Simulation summary

With PBEsol, we obtain for Ni₃Fe₂Cu₃ (Cmmm) a compression modulus of 194 GPa. With PBEsol, we obtain for As(P) (site 4 of 7) in Al₆BP₇ (R3m) (substituted fraction x = 1/21) a substitution energy E_sub of 0.40 eV.